Computed values

MnFeS2 (P-4m2), -1.5% equibiaxial strain in (001), other strain components zero / LDA (remark: not the ground state) / net magnetic moment μ: 0.1 μB per atom
alpha-oxygen (C2/m), initial space group C2/c / rVV10+SOC / net magnetic moment μ: 1.0 μB per atom
Li2PbMnCl6 (P-1), ↑↑↓ spin order / HSE06+SOC / net magnetic moment μ: 0.2 μB per atom
Fe4MnPd3 (P4/mmm) / HSE06 / net magnetic moment μ: 2.2 μB per atom
Nb3WFe2 (P4/mmm), spins ferromagnetic / vdW-DF-cx / net magnetic moment μ: 0.3 μB per atom
Ba3HfMn2O9 (P-3m1), +3% shear, axes [0001] and [11-20] / TASK / net magnetic moment μ: 0.0 μB per atom
RhFe3 (Pmmn) / GGA-PBEsol (remark: doubtful) / net magnetic moment μ: 0.2 μB per atom; vs experiment: Fe0.75Rh0.25 (alloy): saturation moment per atom = 2.39 μB (0 K)
CrB2 (chromium diboride) (Cmmm), 90° spin spiral / GGA-PBEsol / net magnetic moment μ: 0.0 μB per atom